DFT results

Q: What does r2SCAN meta-GGA give for the P interstitial in SrNb₄O₆ [P4/mmm]?
A: The difference in total cell magnetic moment (with minus without one interstitial P atom) is 0.00 Bohr magnetons.

Task: estimate the r2SCAN meta-GGA result for interstitial P in Mn2FeGe3 [Cmmm].
Answer: difference in total cell magnetic moment (with minus without one interstitial P atom) 1.01 Bohr magnetons

Q: What does r2SCAN meta-GGA give for the P interstitial in Hf₃BN₂ [Immm]?
A: The difference in total cell magnetic moment (with minus without one interstitial P atom) is 0.00 Bohr magnetons.

Q: What does r2SCAN meta-GGA give for the P interstitial in HfNb₃C₄ [Pm3̄m]?
A: The difference in total cell magnetic moment (with minus without one interstitial P atom) is 0.00 Bohr magnetons.

Q: What does r2SCAN meta-GGA give for the P interstitial in CaGdO₂ [R3̄m]?
A: The difference in total cell magnetic moment (with minus without one interstitial P atom) is 0.68 Bohr magnetons.

Q: What does r2SCAN meta-GGA give for the P interstitial in Sc₄HfN₅ [Immm]?
A: The difference in total cell magnetic moment (with minus without one interstitial P atom) is 0.00 Bohr magnetons.

Task: estimate the r2SCAN meta-GGA result for the P interstitial in ScHf₅N₆ [C2/m].
Answer: difference in total cell magnetic moment (with minus without one interstitial P atom) 0.00 Bohr magnetons

Task: estimate the r2SCAN meta-GGA result for the P interstitial in Ir₃Si₂ [P3̄m1].
Answer: difference in total cell magnetic moment (with minus without one interstitial P atom) 0.00 Bohr magnetons

Q: What does r2SCAN meta-GGA give for the P interstitial in Sc₂AsS [R3̄m]?
A: The difference in total cell magnetic moment (with minus without one interstitial P atom) is 0.00 Bohr magnetons.

Task: estimate the r2SCAN meta-GGA result for interstitial P in Co2AlSi2 [P-3m1].
Answer: difference in total cell magnetic moment (with minus without one interstitial P atom) 0.00 Bohr magnetons

Task: estimate the r2SCAN meta-GGA result for the P interstitial in Zr₃Ta₂C₅ [R3̄m].
Answer: difference in total cell magnetic moment (with minus without one interstitial P atom) 0.00 Bohr magnetons

Q: What does r2SCAN meta-GGA give for the P interstitial in Zr₃PbO [Cmcm]?
A: The difference in total cell magnetic moment (with minus without one interstitial P atom) is 0.00 Bohr magnetons.

Task: estimate the r2SCAN+U result for the P interstitial in distorted infinite-layer CaFeO₂.
Answer: difference in total cell magnetic moment (with minus without one interstitial P atom) 1 Bohr magnetons